Q: What does DFT-PBEsol give for tetragonal ZnPt2Sc(1 1 0) surface [#123] (t_film = 4.7 Å)?
A: The work function is 4.2 eV.

Task: estimate the DFT-r2SCAN result for the neutral tin self-interstitial in monoclinic SnSi3 [#12] (32-atom simulation cell, Si-rich chemical potentials).
Answer: defect formation energy 2.0 eV

Q: What does HSEsol give for the neutral chromium self-interstitial in bcc Cr (32 atoms per supercell)?
A: The density of states within about 0.4 eV of the Fermi level is 0.484 states/eV per atom.

Task: estimate the r²SCAN+D3(BJ) result for a sheet of tetragonal FeSr2O3Br [#129] (1 ML) (remark: doubtful).
Answer: work function 5.0 eV

Task: estimate the N12 result for substitutional bismuth on the tin site in tetragonal SnTe2 [#139] (substitution level 1/10).
Answer: density of states within about 0.4 eV of the Fermi level 0.556 states/eV per atom

Task: estimate the DFT-r2SCAN result for substitutional indium on the aluminum site in orthorhombic AlNb4C2 [#63] (substitution level 1/4).
Answer: density of states within about 0.4 eV of the Fermi level 0.418 states/eV per atom

Task: estimate the DFT-r2SCAN result for substitutional antimony on the iron site in L12 Pd3Fe [#221] (25% Sb substitution).
Answer: density of states within about 0.4 eV of the Fermi level 0.685 states/eV per atom, spin polarisation near the Fermi level -40.90 %, net spin moment of the cell 13.28 μB and largest spin moment on one atom 3.610 μB

Task: estimate the MS1 result for substitutional bromine on the sulfur site (next to 2 Th) in triclinic ThCs2H2S4 [#2] (substitution level 1/16).
Answer: computed gap between filled and empty levels 0.037 eV

Task: estimate the PET-MAD-S 1.6 (machine-learned potential) result for LaPdGa2Si [Imm2].
Answer: volume 19 Å³/atom

Task: estimate the r²SCAN+SOC result for a neutral missing lanthanum atom in tetragonal RuPd3La2Ge4 [#115] (30-atom simulation cell, with respect to the elemental phases) (remark: doubtful: it includes the strain energy of another functional's geometry).
Answer: defect formation energy 4.4 eV

Q: What does DFT-PBEsol give for cubic RhTiAs(1 1 0) surface [#216] (t_film = 8.2 Å)?
A: The electron affinity is 4.1 eV.

Q: What does DFT-PBEsol give for tetragonal Ga4AuPt3Y2 [#115]?
A: The density of states within about 0.4 eV of the Fermi level is 0.529 states/eV per atom.

Q: What does r²SCAN+D3(BJ)-ATM give for orthorhombic WYN2 [#62] (remark: doubtful: it includes the strain energy of another functional's geometry)?
A: The energy of formation is -1.3 eV/atom.

Task: estimate the DFT-PBEsol result for orthorhombic CuPt3Mn(0 0 1) surface [#63] (t_film = 7.7 Å) (remark: not the ground state).
Answer: work function 5.1 eV

Q: What does DFT-HSE06 give for the (010) surface of NaHgSe [C2/m] (13.4 Å film)?
A: The ionization energy is 5.3 eV.

Q: What does DFT-PBEsol give for Zn3Hg3Se4Te2 [Cm]?
A: The energy of mixing from Hg3Se2Te and Zn3Se2Te in the P31m structure is 15.51 meV/atom.